Relaxed structures from a DFT study of As on O's site at the perfect basal screw dislocation in ZnO (P63mc)

They can include metastable forms and reference structures, such as a clean host or a free molecule. Learned potentials proposed many of the starting structures, and made any amorphous part.

The defect in the dipole's cell (AsO287Zn288, charge +3), relaxed in r2SCAN:
576
Lattice="16.8602 -15.5683 1.6174 16.7856 15.5684 -1.618 0 0 12.941" pbc="T T T"
O 23.59 7.488 -0.724
Zn 10.509 8.084 -0.637
O 12.371 7.473 -0.454
Zn 21.724 8.132 -0.492
O 21.735 10.085 -0.481
Zn 12.396 10.654 -0.471
Zn 12.374 5.493 -0.378
O 18.012 7.446 -0.376
Zn 16.137 8.075 -0.369
O 16.14 10.048 -0.385
Zn 18.003 10.687 -0.385
O 16.148 4.856 -0.274
O 21.79 4.858 -0.344
Zn 18.004 5.481 -0.257
O 17.997 12.657 -0.318
Zn 16.13 13.265 -0.311
O 12.334 2.282 -0.158
Zn 16.099 2.886 -0.073
O 17.987 2.261 -0.026
Zn 30.165 2.894 0.045
Zn 21.322 3.037 0.013
O 26.467 2.36 0.08
O 16.115 -0.323 0.168
Zn 12.365 0.321 0.212
Zn 17.972 0.282 0.196
O 3.941 2.291 0.192
As 24.704 2.882 0.181
O 17.972 -2.92 0.348
Zn 16.097 -2.298 0.32
O 21.717 -0.347 0.317
O 12.37 -2.906 0.386
O 10.522 -0.294 0.418
Zn 26.541 5.509 0.441
Zn 21.642 -2.379 0.464
Zn 7.716 2.882 0.455
O 10.516 -5.488 0.648
Zn 10.517 -2.256 0.575
O 7.721 4.863 0.592
Zn 23.614 -4.825 0.707
O 23.616 -2.726 0.719
Zn 23.582 -0.286 0.662
O 24.684 4.63 0.738
Zn 6.81 -4.843 0.945
Zn 24.536 8.085 0.908
O 27.373 -5.488 0.967
O 6.798 -2.876 0.996
Zn 27.401 -2.331 1.039
Zn 9.553 5.488 1.018
O 9.55 7.479 0.98
O 27.373 -0.321 1.14
O 20.817 7.465 1.13
O 13.331 10.049 1.143
Zn 20.803 10.697 1.148
O 29.243 -2.927 1.225
Zn 4.938 -2.263 1.21
O 13.323 4.871 1.236
O 15.195 7.455 1.245
Zn 13.326 8.069 1.163
Zn 18.935 8.095 1.238
O 18.942 10.058 1.231
Zn 15.202 10.663 1.233
Zn 6.781 0.37 1.276
O 9.485 2.262 1.263
Zn 15.187 5.481 1.336
Zn 20.814 5.534 1.311
O 15.192 12.64 1.305
Zn 18.929 13.285 1.303
O 4.942 -0.294 1.418
O 32.976 -0.33 1.447
Zn 29.275 0.271 1.354
O 18.982 4.834 1.35
Zn 1.201 0.307 1.468
O 15.151 2.269 1.533
Zn 13.285 2.902 1.457
O 20.789 2.231 1.636
Zn 18.857 2.876 1.623
O 15.22 -13.315 1.676
Zn 18.943 -12.662 1.716
O 29.234 2.234 1.667
O 13.31 -0.314 1.831
O 18.913 -0.337 1.82
Zn 15.167 0.298 1.781
Zn 4.883 2.925 1.812
Zn 27.454 2.917 1.829
O 13.333 -10.718 1.922
O 18.947 -10.688 1.892
Zn 15.216 -10.085 1.869
O 15.168 -2.919 1.937
Zn 20.763 0.252 1.942
Zn 20.81 -10.057 1.994
O 15.183 -8.118 1.974
Zn 13.328 -7.474 2.038
Zn 18.921 -7.501 1.998
O 18.914 -5.522 2.015
Zn 15.176 -4.89 2.001
Zn 13.302 -2.282 2.003
Zn 18.883 -2.32 1.975
Zn 9.54 0.349 2.022
O 6.712 2.267 2.046
O 20.803 -8.075 2.106
O 13.309 -5.511 2.08
Zn 20.776 -4.942 2.131
O 20.758 -2.953 2.09
O 27.335 4.847 2.109
O 9.592 -8.137 2.196
O 9.566 -2.89 2.195
Zn 6.766 5.483 2.214
Zn 24.559 -7.458 2.316
O 24.56 -5.444 2.316
Zn 9.583 -4.855 2.267
O 24.592 -0.228 2.322
Zn 24.606 1.96 2.336
Zn 24.591 -2.363 2.407
O 23.62 7.302 2.496
O 7.734 -5.526 2.562
Zn 26.442 -4.899 2.595
Zn 7.742 -2.228 2.617
O 10.516 4.87 2.632
Zn 10.509 8.067 2.6
O 26.44 -2.881 2.678
Zn 23.607 5.368 2.737
Zn 21.772 8.07 2.749
O 4.009 -2.904 2.827
O 18.007 7.445 2.846
O 12.375 7.466 2.78
O 16.137 10.046 2.849
O 21.753 10.03 2.751
Zn 12.395 10.641 2.768
Zn 30.191 -2.326 2.852
O 7.784 -0.264 2.856
Zn 26.564 0.132 2.852
Zn 10.484 2.905 2.878
O 21.764 4.783 2.884
Zn 12.375 5.487 2.854
Zn 16.133 8.073 2.863
Zn 18.001 10.68 2.851
O 17.996 12.65 2.918
Zn 16.129 13.26 2.927
O 30.163 -0.345 2.987
Zn 4.001 0.34 3.041
O 16.133 4.855 2.952
Zn 17.99 5.481 2.96
O 2.14 -0.313 3.083
Zn 32.046 0.276 3.069
O 12.335 2.279 3.07
O 17.932 2.242 3.202
Zn 16.063 2.887 3.16
O 18.012 -13.296 3.335
Zn 16.153 -12.687 3.3
O 26.357 2.127 3.263
Zn 21.639 2.854 3.315
Zn 30.164 2.874 3.309
O 16.098 -0.332 3.402
Zn 12.366 0.318 3.443
Zn 17.956 0.27 3.441
O 3.943 2.289 3.429
O 16.135 -10.718 3.486
Zn 18.005 -10.087 3.511
O 21.757 -10.667 3.611
Zn 12.443 -10.068 3.556
O 17.986 -8.114 3.618
Zn 16.12 -7.494 3.593
O 16.105 -5.522 3.619
Zn 17.972 -4.912 3.636
O 12.368 -2.917 3.619
O 17.962 -2.935 3.588
Zn 16.091 -2.305 3.558
O 21.667 -0.418 3.558
O 10.522 -0.298 3.648
O 12.382 -8.114 3.654
Zn 21.748 -7.502 3.734
O 21.744 -5.51 3.747
Zn 12.375 -4.883 3.696
Zn 21.677 -2.397 3.722
O 23.376 2.056 3.728
Zn 7.717 2.876 3.69
Zn 10.528 -7.482 3.832
Zn 10.518 -2.259 3.808
O 7.721 4.857 3.827
Zn 26.392 5.456 3.756
O 23.619 -8.095 3.93
O 10.511 -5.521 3.881
Zn 23.6 -4.917 3.963
O 23.583 -2.904 3.974
Zn 23.465 0.084 4.038
Zn 24.524 8.07 4.12
O 27.375 -5.509 4.204
Zn 6.809 -4.845 4.173
O 6.798 -2.883 4.227
O 9.56 7.455 4.22
Zn 27.4 -2.362 4.346
O 24.586 4.718 4.306
Zn 9.559 5.468 4.256
O 20.812 7.427 4.348
Zn 4.941 -2.262 4.444
Zn 13.323 8.067 4.402
O 13.328 10.046 4.387
Zn 20.803 10.686 4.362
O 29.254 -2.945 4.469
O 27.397 -0.376 4.497
Zn 6.783 0.369 4.513
O 9.489 2.26 4.495
O 13.319 4.867 4.47
Zn 20.776 5.471 4.509
O 15.194 7.454 4.478
Zn 18.938 8.076 4.465
O 18.944 10.044 4.461
Zn 15.198 10.66 4.469
O 15.192 12.636 4.544
Zn 18.931 13.281 4.536
Zn 29.262 0.262 4.625
O 18.924 4.846 4.58
Zn 15.182 5.481 4.569
O 4.944 -0.295 4.652
O 32.979 -0.335 4.684
Zn 1.203 0.301 4.704
Zn 13.272 2.9 4.693
O 15.135 2.266 4.772
Zn 18.811 2.885 4.837
O 15.218 -13.324 4.921
O 20.649 2.21 4.87
O 29.157 2.234 4.898
Zn 27.329 2.869 4.941
Zn 18.944 -12.668 4.956
Zn 15.162 0.295 5.02
O 18.944 -10.695 5.129
Zn 15.216 -10.09 5.108
O 18.877 -0.363 5.062
O 13.303 -0.318 5.065
Zn 4.885 2.917 5.05
Zn 24.501 2.885 5.119
O 13.342 -10.735 5.163
Zn 20.809 -10.075 5.234
O 15.181 -8.122 5.21
Zn 18.924 -7.505 5.236
Zn 15.173 -4.896 5.237
O 15.163 -2.925 5.175
Zn 13.299 -2.285 5.235
Zn 18.886 -2.337 5.213
Zn 20.722 0.253 5.179
Zn 13.325 -7.481 5.276
O 13.305 -5.518 5.315
O 18.911 -5.528 5.253
O 20.755 -2.963 5.344
Zn 9.541 0.347 5.253
O 6.717 2.265 5.284
O 27.35 4.804 5.342
O 9.578 -8.154 5.437
O 20.799 -8.097 5.351
Zn 20.777 -4.945 5.375
O 9.566 -2.898 5.426
Zn 9.58 -4.865 5.494
O 24.592 -0.399 5.523
Zn 6.766 5.467 5.455
Zn 24.561 -7.509 5.558
O 24.562 -5.514 5.566
Zn 24.569 -2.381 5.613
O 23.581 7.43 5.74
O 7.73 -5.538 5.781
Zn 26.432 -4.941 5.841
Zn 10.513 8.053 5.842
O 26.418 -2.954 5.933
Zn 7.744 -2.232 5.851
O 10.518 4.861 5.874
Zn 23.557 5.489 5.881
O 12.38 7.457 6.019
Zn 21.72 8.092 5.976
O 21.735 10.054 5.983
Zn 12.382 10.659 6.001
O 4.009 -2.914 6.053
Zn 30.193 -2.323 6.093
O 7.785 -0.268 6.089
Zn 26.368 0.294 6.064
Zn 10.481 2.898 6.119
O 21.725 4.822 6.118
Zn 12.378 5.48 6.094
O 18.002 7.451 6.082
Zn 16.127 8.074 6.097
O 16.137 10.047 6.084
Zn 18.003 10.675 6.078
O 30.185 -0.345 6.235
O 16.116 4.858 6.191
Zn 17.973 5.486 6.201
O 17.999 12.647 6.15
Zn 16.134 13.262 6.159
O 2.145 -0.317 6.317
Zn 4.003 0.339 6.278
Zn 32.054 0.284 6.306
O 12.334 2.279 6.311
O 17.905 2.245 6.446
Zn 16.046 2.891 6.398
Zn 16.154 -12.686 6.541
O 26.169 2.293 6.48
Zn 21.578 2.863 6.465
Zn 30.126 2.881 6.516
O 18.011 -13.302 6.575
O 16.089 -0.335 6.643
O 23.382 2.146 6.55
O 16.142 -10.718 6.722
Zn 18.008 -10.084 6.749
Zn 12.366 0.317 6.68
Zn 17.947 0.275 6.678
O 3.946 2.287 6.668
Zn 12.421 -10.084 6.781
Zn 16.121 -7.495 6.827
O 17.956 -2.939 6.83
Zn 16.089 -2.307 6.793
O 21.705 -0.379 6.78
O 21.757 -10.677 6.852
O 12.376 -8.122 6.888
O 17.988 -8.112 6.858
O 16.104 -5.524 6.855
Zn 12.376 -4.881 6.93
Zn 17.971 -4.914 6.873
O 12.367 -2.915 6.854
Zn 21.706 -2.356 6.946
O 10.521 -0.295 6.881
Zn 7.718 2.874 6.933
Zn 26.382 5.483 6.945
Zn 21.749 -7.511 6.972
O 21.744 -5.526 6.985
Zn 10.518 -2.255 7.036
Zn 10.525 -7.476 7.052
O 10.511 -5.514 7.111
Zn 23.542 0.238 7.084
O 7.722 4.854 7.072
O 23.617 -8.115 7.179
Zn 23.603 -4.93 7.192
O 23.577 -2.94 7.209
Zn 24.527 8.129 7.343
O 27.379 -5.531 7.45
Zn 6.801 -4.851 7.395
O 6.797 -2.884 7.455
Zn 27.374 -2.29 7.532
O 24.555 4.814 7.475
Zn 9.561 5.465 7.496
O 9.561 7.449 7.461
O 20.791 7.452 7.593
Zn 13.323 8.073 7.635
O 13.328 10.053 7.614
Zn 20.793 10.704 7.596
O 29.222 -2.924 7.7
Zn 4.939 -2.267 7.673
O 27.356 -0.296 7.652
Zn 6.783 0.367 7.749
O 9.49 2.26 7.738
O 13.319 4.868 7.714
Zn 20.759 5.492 7.727
O 15.194 7.457 7.718
Zn 18.918 8.087 7.705
O 18.936 10.054 7.699
Zn 15.2 10.664 7.702
Zn 29.233 0.281 7.835
O 18.914 4.851 7.82
Zn 15.183 5.484 7.816
O 15.19 12.641 7.774
Zn 18.927 13.288 7.769
O 4.945 -0.298 7.886
O 32.989 -0.333 7.917
Zn 1.209 0.307 7.936
Zn 13.27 2.901 7.936
Zn 24.449 2.908 7.939
O 15.132 2.268 8.02
Zn 18.826 2.885 8.05
O 15.191 -13.315 8.149
O 20.677 2.234 8.095
O 29.13 2.255 8.12
Zn 27.303 2.918 8.104
Zn 18.949 -12.665 8.19
Zn 15.215 -10.087 8.338
O 18.903 -0.35 8.29
O 13.301 -0.314 8.304
Zn 15.159 0.298 8.258
Zn 4.886 2.925 8.288
O 13.347 -10.73 8.388
O 18.948 -10.694 8.365
O 15.182 -8.119 8.445
O 15.16 -2.923 8.412
Zn 18.896 -2.327 8.437
Zn 20.755 0.273 8.385
Zn 20.812 -10.072 8.472
Zn 13.325 -7.481 8.501
Zn 18.928 -7.495 8.472
O 13.306 -5.516 8.548
O 18.92 -5.517 8.491
Zn 15.174 -4.894 8.471
Zn 13.298 -2.281 8.469
Zn 9.543 0.345 8.492
O 6.714 2.263 8.523
O 27.347 4.843 8.541
O 20.8 -8.096 8.593
Zn 20.785 -4.919 8.597
O 20.768 -2.936 8.571
O 9.573 -8.126 8.664
Zn 9.587 -4.84 8.722
O 9.57 -2.877 8.659
O 24.592 -0.324 8.681
Zn 6.768 5.483 8.694
Zn 24.567 -7.504 8.794
O 24.571 -5.512 8.804
Zn 24.564 -2.313 8.782
O 7.736 -5.483 9.016
Zn 23.54 5.577 9.01
O 23.572 7.517 8.963
Zn 26.432 -4.903 9.056
O 26.409 -2.911 9.141
Zn 7.739 -2.234 9.082
O 10.519 4.866 9.117
Zn 10.511 8.073 9.07
Zn 21.705 8.13 9.205
O 21.727 10.088 9.221
Zn 12.39 10.659 9.231
O 4.006 -2.898 9.287
Zn 30.192 -2.317 9.308
O 7.786 -0.268 9.325
Zn 26.388 0.317 9.261
O 21.734 4.87 9.348
Zn 12.377 5.489 9.333
O 12.376 7.467 9.254
O 18.003 7.451 9.33
Zn 16.128 8.076 9.336
O 16.137 10.049 9.318
Zn 18.002 10.684 9.316
O 30.178 -0.337 9.439
Zn 10.482 2.902 9.362
O 16.129 4.859 9.434
Zn 17.986 5.485 9.448
O 17.996 12.655 9.386
Zn 16.13 13.266 9.392
Zn 4.004 0.341 9.511
Zn 32.053 0.284 9.529
O 23.462 2.212 9.536
O 2.143 -0.311 9.553
O 12.335 2.282 9.555
Zn 16.064 2.89 9.632
Zn 21.635 2.918 9.647
O 17.931 2.246 9.677
Zn 30.146 2.884 9.715
O 18.01 -13.297 9.805
Zn 16.152 -12.681 9.758
O 26.32 2.304 9.774
O 16.101 -0.329 9.877
Zn 12.366 0.32 9.92
Zn 17.96 0.272 9.9
O 3.942 2.29 9.9
O 16.145 -10.713 9.953
Zn 12.427 -10.072 9.997
Zn 18.011 -10.078 9.981
Zn 16.09 -2.303 10.025
O 21.742 -0.332 10.011
O 21.761 -10.669 10.092
O 12.379 -8.111 10.12
O 17.988 -8.105 10.091
Zn 16.121 -7.489 10.061
O 16.108 -5.517 10.091
Zn 17.974 -4.903 10.105
O 12.37 -2.904 10.092
O 17.961 -2.925 10.059
O 10.522 -0.291 10.122
Zn 26.444 5.574 10.135
Zn 21.754 -7.493 10.202
O 21.755 -5.505 10.212
Zn 12.385 -4.869 10.163
Zn 21.719 -2.318 10.159
Zn 23.571 0.314 10.231
Zn 7.716 2.881 10.168
Zn 10.535 -7.442 10.263
O 10.517 -5.485 10.341
Zn 10.518 -2.251 10.277
O 7.722 4.862 10.306
O 23.62 -8.096 10.421
Zn 23.609 -4.895 10.404
O 23.596 -2.89 10.414
Zn 6.8 -4.838 10.637
O 24.581 5.008 10.59
Zn 24.53 8.136 10.582
O 27.375 -5.505 10.676
O 6.795 -2.87 10.695
Zn 27.397 -2.303 10.728
Zn 24.688 3.08 10.691
Zn 9.556 5.487 10.728
O 9.552 7.477 10.691
O 20.803 7.471 10.838
O 13.33 10.055 10.848
Zn 20.793 10.716 10.842
O 29.237 -2.921 10.929
Zn 4.936 -2.26 10.909
O 27.37 -0.302 10.854
O 13.325 4.872 10.95
Zn 13.326 8.074 10.869
Zn 18.923 8.097 10.945
O 18.937 10.062 10.936
Zn 15.204 10.662 10.938
Zn 6.784 0.368 10.982
O 9.485 2.263 10.976
Zn 20.784 5.523 10.956
O 15.195 7.457 10.957
O 15.195 12.639 11.01
Zn 18.924 13.294 11.005
O 4.943 -0.292 11.122
O 32.981 -0.329 11.148
Zn 29.263 0.267 11.058
O 18.956 4.841 11.064
Zn 15.19 5.483 11.055
Zn 1.204 0.312 11.169
Zn 13.285 2.904 11.172
O 15.152 2.273 11.259
O 20.778 2.251 11.312
Zn 18.853 2.875 11.263
Zn 27.462 2.946 11.286
O 15.204 -13.315 11.371
Zn 18.946 -12.659 11.422
O 29.231 2.234 11.362
O 13.31 -0.31 11.541
O 18.927 -0.329 11.523
Zn 15.167 0.301 11.492
Zn 4.884 2.927 11.52
O 13.348 -10.728 11.609
O 18.95 -10.686 11.6
Zn 15.219 -10.083 11.566
O 15.166 -2.917 11.648
Zn 20.779 0.27 11.609
Zn 20.813 -10.055 11.708
O 15.18 -8.115 11.679
Zn 13.324 -7.471 11.734
Zn 18.926 -7.491 11.706
O 18.923 -5.51 11.724
Zn 15.177 -4.888 11.707
Zn 13.302 -2.278 11.708
Zn 18.891 -2.313 11.665
Zn 9.541 0.348 11.73
O 27.372 4.852 11.732
O 20.804 -8.074 11.829
O 13.309 -5.507 11.784
Zn 20.784 -4.917 11.816
O 20.771 -2.925 11.773
O 6.712 2.265 11.755
O 9.597 -8.055 11.897
O 9.569 -2.878 11.898
O 24.566 -0.203 11.936
Zn 6.765 5.496 11.924
Zn 24.561 -7.459 12.03
O 24.561 -5.45 12.044
Zn 9.59 -4.844 11.962
Zn 24.6 -2.318 11.955
Zn 23.586 5.568 12.194
O 7.734 -5.475 12.26
Zn 26.44 -4.89 12.288
Zn 7.74 -2.233 12.322
O 10.516 4.874 12.345
O 26.418 -2.877 12.358
O 4.004 -2.887 12.528
Zn 30.197 -2.325 12.547
Zn 26.437 0.229 12.472
O 7.784 -0.266 12.563
Zn 10.483 2.909 12.591
O 30.179 -0.345 12.678
Zn 4.001 0.341 12.747
O 2.138 -0.306 12.788
Zn 32.056 0.286 12.766
O 18.008 -13.291 13.037
Zn 16.147 -12.681 12.991
O 16.135 -10.713 13.189
Zn 12.465 -10.055 13.227
Zn 18.004 -10.081 13.215
O 21.761 -10.666 13.321
O 17.984 -8.108 13.321
Zn 16.118 -7.489 13.296
O 16.11 -5.516 13.325
Zn 17.974 -4.9 13.339
O 12.386 -8.102 13.359
Zn 21.758 -7.462 13.436
O 21.77 -5.457 13.446
Zn 12.384 -4.871 13.402
Zn 10.539 -7.442 13.523
O 23.617 -8.081 13.646
